Computed values

SrReN3 (Pbcm, #57) | r2SCAN+rVV10 | calculated band gap 1.71 eV
Pb(OH)Br (C2/m, #12) | r2SCAN+rVV10 | calculated band gap 2.94 eV
Ba2IrAu (P-3m1, #164) | r²SCAN | calculated band gap 0.00 eV
Y2MnFeO6 (P21/c, #14) | HSE06 | calculated band gap 1.70 eV